transition-state theory on ωB97M-V//r2SCAN+rVV10 run on a-Al2O3 (7.2 OH/nm²), reaction O-H* + Hf(OiPr)4 → O-Hf(OiPr)3* + iPrOH (Hf(OiPr)4 = tetraisopropoxohafnium), 2.22 nm² surface unit cell, gas-phase pressure of 10 Pa (remark: not checked against measurements; an upper limit; one patch of a glass that a learned potential made; the slab has a lower form) finished: Arrhenius activation energy of desorption of the gaseous product (250 °C) = 0.68 eV, log10 of the rate constant of desorption of the gaseous product in s⁻¹ (250 °C) = 11.4
r2SCAN+rVV10 run on Zr(NMe2)4 adsorbed on bare monoclinic HfO2(-111), coverage 0.76 × 10¹⁴ cm⁻², molecular state finished: deformation energy of the surface = 1.36 eV, deformation energy of the adsorbate = 2.35 eV, interaction energy of the deformed adsorbate and surface = -7.57 eV, nonlocal dispersion term of the adsorption energy = -1.16 eV
HSE06 on r2SCAN geometries run on amorphous ternary oxide containing gallium and zinc in a mole ratio of 1 to 2, O atom (bonded to 3 Zn; 2.55 Å from the defect) at an O vacancy (charge 0; the missing O was bonded to 1 Ga and 3 Zn; nearest metals Zn at 1.5 Å, Ga at 1.7 Å, Zn at 2.0 Å, Zn at 3.1 Å and Zn at 3.2 Å) (remark: such values missed their lab check; a learned potential made the glass) finished: quadrupole coupling C_Q of ¹⁷O = 5.35 MHz
HSE06 on r2SCAN geometries run on amorphous InGaZnO4 of low density (5.24 g/cm³), Zn atom (bonded to 4 O; to 5 O without the defect; 2.46 Å from the defect) at an O vacancy (charge 0; the missing O was bonded to 1 In, 1 Ga and 2 Zn; nearest metals Ga at 1.5 Å, In at 1.9 Å, Zn at 2.4 Å, Zn at 2.5 Å and Zn at 3.6 Å) (remark: such values missed their lab check; a learned potential made the glass) finished: quadrupole coupling C_Q of ⁶⁷Zn = -8.0 MHz
TASK on r2SCAN geometries run on β-Ga2O3 (C2/m) with W on 2.5% of the Ga sites (9.5×10²⁰ cm⁻³), periodic array of neutral dopants, site beside 6 O, at the undoped r2SCAN lattice, no spin-orbit coupling (remark: not checked against measurements) finished: dopant scattering potential for electrons (rms matrix element times cell volume, between states 0.67 Å⁻¹ apart and 1.19 eV from the band edge) = 32 eV Å³
scalar-relativistic ωB97M-V run on an isolated pair of neutral Ne and W atoms, lowest electronic state found, relative to the separate atoms (remark: not checked against measurements) finished: interaction energy (0.25 Å apart) = 7072.0 eV, interaction energy (0.3 Å apart) = 4543.0 eV, interaction energy (0.35 Å apart) = 3013.9 eV, interaction energy (0.4 Å apart) = 2080.9 eV, interaction energy (0.45 Å apart) = 1483.5 eV, interaction energy (0.5 Å apart) = 1079.0 eV
HSE06 on r2SCAN geometries (VASP) run on SiC (space group P63mc), Bi substituting for Si at the (0001) triple Shockley-type stacking fault, (5,3) in Zhdanov notation,, 4H polytype, Zhdanov notation read toward the Si face, charge state +1, relative to its bulk h site on the lower-energy side of the polar fault (remark: not checked against measurements; uncertain by about 0.01 eV from the potential step across the fault) finished: site energy (0.9 Å from the fault's middle towards the anion face, in cubic stacking) = 0.204 eV, site energy (1.6 Å from the fault's middle towards the cation face, in hexagonal stacking) = 0.194 eV, site energy (3.5 Å from the fault's middle towards the anion face, in cubic stacking) = 0.127 eV
PBEsol ΔSCF on r2SCAN+rVV10 geometries run on clean CoSi2(111) surface with Si–Co–Si trilayer termination, Cl atom (in Cl2Si; bonded to Si; one of 2 alike) of reacted SiHCl3 (split into Cl2Si (on Co and Si), H (on Si) and Cl (on Co and Si)), adsorbate coverage of 0.91 per nm² (remark: not checked against measurements; other products may be lower) finished: core-level Cl 2p3/2 binding-energy shift (relative to Cl bonded to Si in gaseous SiHCl3, after adding the adsorbate-free surface's work function) = -2.21 eV
PBE0-D3(BJ)/SMD//B3LYP-D4 run on reaction NH3 + SiH2(GeH3)2 → SiH2(NH2)(GeH3) + GeH4 in aqueous solution, 1 M in pure H2O, no dissociation, no explicit solvent waters (remark: checked against only a few measurements) finished: Gibbs energy of reaction at 25 °C = -7.1 kJ/mol
optB88-vdW//rev-vdW-DF2 run on Ru(C2H5)(CO) adsorbate on Ru(0001) (remark: the same calculation in rev-vdW-DF2 missed its lab check; some starts fell apart, so it may be short-lived) finished: formation energy (against Ru(s), CH4(g), H2O(g) and H2(g)) = 2.73 eV
DFT-r2SCAN run on beta-Si3N4 (space group P63/m), O on N's site, on the N site with 3 Si neighbours at a mean 1.73 Å, net spin 0 μB at charge +1 and 1 μB at charge 0 (remark: one charge is never the lowest (negative U); this method missed its lab check) finished: transition level above valence band (+1/0) = 3.44 eV, transition level below conduction band (+1/0) = 1.55 eV
CCSD(T)//ωB97X-D3(BJ) run on CHF2CH2 + H⁻ channel of DEA to gaseous CH3CHF2, parent molecule: 1,1-difluoroethane (remark: not checked against measurements) finished: thermochemical threshold energy at 0 K = 3.73 eV
ωB97M-V/SMD//B3LYP-D4 with no outer waters run on [Ag(CN)(H2O)2] in water, distorted T-shaped, singlet, ligand bound by 1 C; ligand, in any protonation state: cyanide finished: intrinsic atomic orbital charge on Ag = 0.64 e, intrinsic atomic orbital charge on the CN ligand = -0.75 e, mean intrinsic atomic orbital charge per water ligand = 0.05 e, intrinsic atomic orbital charge on the most positive H = 0.434 e
HSE06 on r2SCAN geometries run on am-Ga2O3, Ga atom (bonded to 4 O at 1.82 to 2.00 Å), defect-free, melt-quenched sample 4 (remark: such values missed their lab check; a learned potential made the glass) finished: quadrupole coupling C_Q of ⁷¹Ga = 26.8 MHz
r2SCAN+rVV10 run on a-SiO2 (4.1 OH/nm²), Si atom (in Cl4Si2; bonded to Cl and Si, and to 2 O of the surface) of the adsorbed product of the step O-H* + O-Si(SiCl3)Cl2* → (O)2Si(SiCl3)Cl* + HCl (earlier: Si2Cl6 binds at O-H and loses Cl as HCl; SiCl3 = trichlorosilyl), adsorbate coverage of 0.69 per nm² (remark: one small patch, and a learned potential made the glass; the surface is metastable, as it has a lower form; the product may have lower forms) finished: bond length Si-Cl = 2.04 Å, bond length Si-Si = 2.34 Å, bond length Si-O (to the surface) = 1.64 Å, height above the adsorbate-free surface's top heavy atom = 0.1 Å
DFT (LDA) run on Si-doped wurtzite Al0.75Sc0.25N with Si on 12.5% of cation sites and charge-compensating vacancies on 4.17% of cation sites, cell relaxed to zero stress, single Al28Sc12Si6N48 SQS, all units switched together via the layered hexagonal phase (remark: not checked against measurements; includes an atom's hop to another site) finished: switching barrier = 139.6 meV per formula unit, energy of the reversed state relative to the start, with the dopants left in place = 26.0 meV per formula unit, spontaneous polarization (half the charge switched along c) = 114.8 μC/cm²